Simulation summary

## hydroxylated monoclinic ZrO2(-111), with 2.3 terminal OH, 2.3 bridging OH and 2.3 H2O per nm², recoil ejection of H2O from the surface, kick along the outward normal to the group H2O as a whole, which has 1 O-Zr bond to the surface and whose O lies 0.23 Å below the highest atom, 1.33 nm² cell at 0 K, one trajectory after a recoil of 1.494 eV
r2SCAN molecular dynamics results
remark: may be off, as the trajectory didn't conserve energy well
maximum restoring force on H2O: 0.97 eV/Å
upward displacement of the H2O at maximum restoring force: 0.50 Å
θ of ejected H2O (from the normal, on clearing the surface): 22 degrees
lateral kinetic energy of H2O as it clears the surface: 0.04 eV
kinetic part of the H2O rovibrational energy at escape: 0.00 eV
E_kin of the slab at the instant the ejected H2O clears the surface: 0.08 eV